## reaction MeCpH* → (MeCp)* + H* on Ir(211), MeCpH: 1-methylcyclopentadiene
optB88-vdW//rev-vdW-DF2 results
remark: the same calculation in rev-vdW-DF2 missed its lab check
activation barrier from the adsorbed reactant: 0.81 eV
energy of the transition state relative to the gas-phase reactant: -2.48 eV

## α-quartz silica, point defect Kᵢ, total magnetic moment 1 μB for q = 0 and 0 μB for q = -1, metastable configuration at q = -1
DFT-HSE06 results
remark: one charge is never the lowest (negative U); such energies were too low in their lab check
vertical photoionization energy (electron release from charge -1): 2.74 eV
vertical emission energy if radiative (hole capture at charge -1): 5.08 eV

## isolated Ru adatom at the B-type step (triangular microfacet) on Rh(111)
transition-state theory on r2SCAN+rVV10 with PBEsol's prefactor results
remark: this method missed its lab check on barriers; the adatom is metastable, as it's lower once it enters or rearranges the surface; functionals disagree on its spin; the slab's magnetism may be an artefact
rate per path of hopping on the terrace (25 °C): 1.6e+09 s⁻¹
rate per path of hopping on the terrace (100 °C): 6.9e+09 s⁻¹
rate per path of hopping on the terrace (250 °C): 3.8e+10 s⁻¹
rate per path of hopping on the terrace (400 °C): 9.8e+10 s⁻¹

## one Pd atom on free-standing monolayer 1H-WSe2 with two neighbouring Se vacancies in the upper face
HSE06+rVV10 on r2SCAN+rVV10 geometries results
remark: the same calculation in r2SCAN+rVV10 missed its lab check
binding energy (at its deepest site, against the free atom, positive if bound): 4.30 eV
energy relative to the free atom (at the transition state for passing through): 0.40 eV
energy relative to an adatom on the pristine sheet (at its deepest site): -2.41 eV
energy relative to an adatom on the pristine sheet (at the transition state for passing through): 2.28 eV

## oxygen interstitial in low-density a-InGaZnO₄ with a density of 5.24 g cm⁻³, local structure when q = 0: peroxide unit, O–Ga/O–Zn = 1.89/2.11 Å for one O and 1.93/2.18 Å for the other
HISS results
remark: a learned potential made the glass; not checked against measurements, and a related check on crystals missed; one site in one model
transition level below conduction band (0/-2): 1.47 eV
transition level above valence band (0/-2): 1.91 eV

## gas-phase dissociation Mo(NtBu)2(NMe2) → Mo(NtBu)2 + NMe2
ωB97M-V//ωB97X-D3(BJ) results
remark: not checked against measurements; a ground state's spin is unsure
bond dissociation energy at 0 K: 3.62 eV

## cluster of 2 Mo atoms on the bare RuAl(110) surface, minimum-energy configuration found, non-reacted with the surface
DFT-PBEsol results
remark: the same calculation in r2SCAN+rVV10 missed its lab check
binding energy per atom against isolated adatoms (positive if bound): -0.03 eV
energy to detach one atom as an isolated adatom: -0.05 eV
energy per atom relative to the bulk metal: 1.46 eV
binding energy per atom against free atoms (positive if bound): 5.66 eV

## a-InGaZnO (In:Ga:Zn = 4:2:3), In atom (bonded to 5 O; 3.79 Å from the defect) at an O vacancy (charge 0; the missing O was bonded to 4 In; nearest metals In at 2.2 Å, In at 2.2 Å, In at 2.4 Å, In at 2.4 Å and In at 3.1 Å)
HSE06 on r2SCAN geometries results
remark: such values missed their lab check, which had only other elements; a learned potential made the glass
quadrupole coupling C_Q of ¹¹⁵In: -202 MHz

## dimer-reconstructed Si(100)-(2×1) surface with each dimer atom capped by one Cl, etch step (*Ge)(*Si)(*SiCl)SiCl + HCl(g) → (*Ge)(*Si)SiCl2 + *SiHCl (HCl breaking the Si-Si dimer bond; Ge in place of one of the site's Si neighbours), 1.18 nm² slab cell
rev-vdW-DF2//r2SCAN+rVV10 results
remark: r2SCAN+rVV10 missed its lab check on barriers; a lower path may exist
activation barrier (from the adsorbed state): 1.59 eV
transition-state energy (relative to the separated reactants): 1.45 eV
reverse barrier: 1.51 eV
overall barrier (largest rise from any state to a later one): 1.59 eV

## β-silicon nitride, point defect Au_Si, charge 0, spin 1/2, about C1 symmetry, nucleus: Au with 4 N at 1.95 to 2.14 Å, part of the defect, 2.14 Å from the atom with the most spin
DFT-HSE06 results
remark: transition-metal guests' couplings missed their lab check; the ground state is unsure; the orbital term is left out, and may be large
isotropic ¹⁹⁷Au hyperfine coupling a: -124 MHz
axial ¹⁹⁷Au hyperfine coupling b (A∥ = a + 2b): 17.9 MHz

## SiBrI(ads) → SiBr(ads) + I(ads) on hexagonal MoSi₂(101̄1) (Si termination)
optB88-vdW//rev-vdW-DF2 results
remark: not checked against measurements; the surface itself rearranges
reaction energy (each species adsorbed separately): -0.48 eV

## interstitial O near the interface of orthorhombic HfO2(100) on amorphous SiO2, 6.2 Å into the amorphous SiO2 from interface 2, bonded to 2 Si at charge 0, bonded to 2 Si at charge -2, Fermi level at the VBM of orthorhombic HfO2, against O2 molecules
DFT-HSE06 results
remark: one site in one model; its depth differs with its charge; not checked against measurements
formation energy (charge -2): 7.62 eV